First-principles data

Q: What does HSE give for the (0001) surface of Y4RuIr2 (R-3m, rhombohedral) (15.5-Å-thick slab)?
A: The density of states within about 0.2 eV of the Fermi energy is 0.461 states/eV per atom.